Calculated properties

| Formula | Symmetry | Case | Theory | Result |
|---|---|---|---|---|
| rhombohedral Bi2RuAlO6 | R-3 | +1% biaxial strain in the (0001) plane | PBEsol | magnetic moment 0.10 μB/atom |
| Ti2CoPd2Si4 | P-3m1 | -0.8% uniaxial strain along [11-20] | HSE06 | calculated band gap 0.00 eV |
| cubic Mo4Au3O12 | Im-3 | +1% biaxial strain in the (001) plane | r2SCAN | density of states within about 0.4 eV of the Fermi level 0.289 states/eV per atom; energy relative to the unstrained cell 3.109 meV/atom; mean in-plane stress, positive in tension 4.425 GPa |
| monoclinic Cu2ZnSiSe2Te2 | C2 | - | HSE06 | formation energy -0.42 eV/atom |